crystal & space group & case & measured & method & result \\
\hline
C2 Fe2 Sm1 & I4/mmm, No. 139 & ε_biax = -1.5% in the (100) plane & - & PBEsol & magnetic moment per atom 1.05 μ_B/atom \\
K$_2$TeBr$_4$I$_2$ & C2/m & -1% biaxial strain in the (010) plane & - & HSE06 & computed lowest direct band-gap energy E$_{dir}$ 2.764 eV; hole effective mass (harmonic mean over directions) 1.402 m₀; E(ε) − E(0) 0.399 meV/atom; mean in-plane normal stress in the tension-positive convention -0.156 GPa \\
ordered Sc$_{0.75}$Al$_{0.25}$N & P2/m & - & - & PET-OMAD-S (machine-learned potential) & average volume per atom 10.5 Å³/atom \\
YCoGa$_5$ & P4/mmm & - & - & BEEF-vdW & average DOS within approximately ±0.2 eV of the Fermi level 0.310 states/eV per atom \\
15R-ZnS & R3m & +2.25% shear strain between [1-100] and [11-20] & unstrained ZnS (phase not stated): electron mass = 0.28 m_e (300 K) & PBEsol & m$_e$* 0.17 m₀ \\
MgTiFe$_4$ & F$\bar{4}$3m & +0.5% uniaxial strain along [111] & - & LDA & computed band gap E$_g$ 0.00 eV \\
Sr$_2$Ca$_4$SeTe$_5$ & C2/m & +2% uniaxial strain along [010] & - & r²SCAN & average volume per atom 33.5 Å³/atom \\
Ti3MnS6 & R-3 & - & - & WC & magnetic moment per atom 0.29 μ_B/atom \\